Calculated properties

We ran r2SCAN+D3(BJ) on Hg2SeS [P-4m2] and found that its formation energy referenced to the F-43m phases of HgSe and HgS is 4.691 meV/atom.